r2SCAN+U shifted to the HSE06 gap predicts that rhombohedral CoZrF6 (space group R-3) has a zero-frequency electronic refractive index of 1.49, a high-frequency dielectric constant ε_∞ of 2.21, a refractive index at 589 nm of 1.50, a long-wavelength Δn of 0.001, a refractive-index anisotropy at 589 nm of 0.001 and an Abbe number V_d of 62.

r2SCAN meta-GGA gives BaMgPd₂In₄ (space group Amm2) an average Bader volume of Ba of 25.1 Å³, an average Bader volume of Mg of 9.4 Å³, an average Bader volume of Pd of 25.5 Å³ and an average Bader volume of In of 25.9 Å³.

r2SCAN meta-GGA gives YMn₄S₈ (space group R3̄m) an elastic constant C11 of 96.0 GPa, an elastic constant C12 of 41.7 GPa, an elastic constant C13 of 27.9 GPa, an elastic constant C33 of 73.1 GPa, an elastic constant C44 of 25.4 GPa and an elastic constant C14 of -3.3 GPa.

r2SCAN+rVV10 predicts that C12H16N2O4Se (space group C2) has an EFG V_zz (Se) of -0.52 ×10²¹ V/m² and an asymmetry parameter of the electric field gradient at Se of 0.86.

r2SCAN meta-GGA predicts that Y2Pt4ZnAl3 (space group P-4m2) has a dip position in the reflection spectrum of 420 nm and a reflectance at the dip of 34 %.

r2SCAN meta-GGA predicts that Ni₂GaSi₃ (space group C222₁) has a Re(ε) at 633 nm of 8.4 and an ε_2 at 633 nm of 19.

r2SCAN+rVV10 shifted to the HSE06 gap predicts that In₂Sn₂Te₅ (space group C2/m) has a zero-frequency electronic refractive index of 4.53, a high-frequency dielectric constant ε_∞ of 20.5, a refractive index at 589 nm of 3.62, a long-wavelength Δn of 1.361, a refractive-index anisotropy at 589 nm of 0.443 and a photon energy hν at the 1 per micron onset of direct absorption of 0.44 eV.

r2SCAN meta-GGA gives Zr6ZnTe2 (space group P-62m) a Drude plasma frequency of 2.04 eV, a √⟨v_F²⟩ of 2.93 ×10⁵ m/s, a figure of merit ρ_0λ of 37.1 ×10⁻¹⁶ Ω m², a plasma frequency along the direction where it is lowest of 1.82 eV, a maximum plasma frequency of 2.42 eV and an electrical resistivity times electron mean free path (ρ·λ) for transport along the best axis of 31.9 ×10⁻¹⁶ Ω m².

r2SCAN meta-GGA predicts that TlNbWO6 (space group Imma) has an E above hull of 24 meV/atom, a crystal binding energy relative to isolated atoms of 6.07 eV atom⁻¹, a D_calc of 6.89 g/cm^3 and an energy of formation including the spin-orbit interaction of -2.317 eV atom⁻¹.

r2SCAN meta-GGA predicts that La₃Ir₂Si₂ (space group Cmcm) has an Im ε_inter at ħω = 0.5 eV of 59, an Im ε_inter at ħω = 0.75 eV of 46, an Im ε_inter at ħω = 1 eV of 39, an Im ε_inter at ħω = 1.25 eV of 28, an Im ε_inter at ħω = 1.5 eV of 21 and an Im ε_inter at ħω = 2 eV of 16.

r2SCAN meta-GGA gives Ca₃Pt₂Au (space group Cmmm) a Drude plasma frequency of 5.10 eV, a √⟨v_F²⟩ of 8.97 ×10⁵ m/s, a figure of merit ρ_0λ of 18.0 ×10⁻¹⁶ Ω m², a plasma frequency along the direction where it is lowest of 5.00 eV, a maximum plasma frequency of 5.26 eV and an electrical resistivity times electron mean free path (ρ·λ) for transport along the best axis of 15.7 ×10⁻¹⁶ Ω m².

HSE06 hybrid DFT predicts that HgMn₄Br₈ (space group R3̄m) has a calculated lowest direct bandgap of 3.29 eV and a calculated electronic band gap E_g with SOC included of 3.16 eV.

r2SCAN meta-GGA predicts that HfFeIrSn (space group F4̄3m) has a L* of 69, a CIE a* of 2, a CIELAB b* of -4 and a CIELAB chroma of 4.

r2SCAN meta-GGA gives Ba₂Ag₄ZnIn₃ (space group P4̄m2) a Re(ε) at 633 nm of -11 and an ε_2 at 633 nm of 14.

r2SCAN meta-GGA predicts that K₂TlBO₃ (space group Pmmn) has a heat of formation of -1.9 eV atom⁻¹.

r2SCAN meta-GGA predicts that CaAl₃ (space group P6₃/mmc) has a Re(ε) at 633 nm of -9.8 and an ε_2 at 633 nm of 24.

r2SCAN+rVV10 predicts that Na₂BiInBr₆ (space group R3) has an E above hull of 62 meV/atom, a crystal binding energy relative to isolated atoms of 2.81 eV atom⁻¹, a D_calc of 4.30 g/cm^3 and an energy of formation including the spin-orbit interaction of -1.131 eV atom⁻¹.

r2SCAN meta-GGA gives Ca₂Cu₃As₄ (space group Ibam) a density of states at the Fermi level of 0.21 per eV per atom.

r2SCAN+rVV10 predicts that PtC₁₀N₂H₈Br₂Cl₂ (space group P1̄) has an EFG V_zz (N) of -3.85 ×10²¹ V/m², an asymmetry parameter of the electric field gradient at N of 0.04, a N NQCC (absolute value) of 1.90 MHz, a highest-frequency N NQR line of 1.45 MHz, an EFG V_zz (Br) of 77.9 ×10²¹ V/m² and an asymmetry parameter of the electric field gradient at Br of 0.08.

r2SCAN meta-GGA predicts that YPdPt₄Al₂ (space group I4/mmm) (remark: metallic, and in good metals electrons carry most of the heat) has a Pugh's ratio B/G of 2.38, a v_l of 4.57 km/s, a shear sound velocity of 2.37 km/s, a mean sound velocity v_m of 2.65 km/s, a Debye temperature (Θ_D) of 315 K and a κ_L,min of 0.82 W m⁻¹ K⁻¹.

r2SCAN meta-GGA predicts that Ti3AlO (space group Pm-3m) has an average Bader volume of Ti of 12.3 Å³, an average Bader volume of Al of 22.9 Å³ and an average Bader volume of O of 9.5 Å³.

r2SCAN meta-GGA predicts that La₅Pd₂Sn (space group I4/mcm) has a N_5d(E_F) of La in states/(eV·La atom) of 1.02, a N_4f(E_F) of La in states/(eV·La atom) of 0.11, a N_4d(E_F) of Pd in states/(eV·Pd atom) of 0.17, a N_5s(E_F) of Sn in states/(eV·Sn atom) of 0.030 and a N_5p(E_F) of Sn in states/(eV·Sn atom) of 0.26.

r2SCAN+U gives Cr₂P₃TeO₁₂ (space group Cc) a depth of the other spin channel's band edge below the valence band maximum of 0.71 eV and a conduction band edge splitting ΔE_c between spin channels of 0.06 eV.

r2SCAN meta-GGA gives Ti₂Mn₂RuIrSi₂ (space group P4̄m2) a V/N of 13 Å3/atom.